DFT results

Within PBE0-D3(BJ)//ωB97X-D3(BJ), the gas-phase dissociative ionization e⁻ + GaBr3(SMe2) → GaBr3⁺ + Me2S + 2 e⁻ (remark: not checked against measurements) is found to have a thermochemical threshold energy at 0 K of 11.38 eV.
A Mo substitutional on Al (Mo$_\text{Al}$) in Al$_{7}$BN$_{8}$ [Cm] (ordered alloy, Wyckoff position 4b, coordinated by 4 N at an average distance of 1.90 Å) was studied in HSE06 hybrid DFT (remark: less sure for a partly filled d or f shell; the host's gap may be too narrow), where its transition level above valence band (+3/+2) equals 1.51 eV, its transition level below conduction band (+3/+2) equals 3.54 eV, its transition level above valence band (+2/+1) equals 2.13 eV, its transition level below conduction band (+2/+1) equals 2.93 eV, its transition level above valence band (+1/0) equals 3.26 eV and its transition level below conduction band (+1/0) equals 1.80 eV.